Calculated properties

L12 Ni3Fe | r2SCAN | net magnetization: 1.31 μB/atom [observed: saturation moment per atom 1.2 μB (Cu3Au type, 0 K, ordered state)]
spinel nickel chromite (Fd-3m, no. 227), under biaxial strain of +4.5% in the (001) plane, other dimensions fixed | r2SCAN | net magnetization: 0.57 μB/atom [observed: unstrained NiCr2O4 (spinel, Fd-3m): saturation moment per atom 0.043 μB]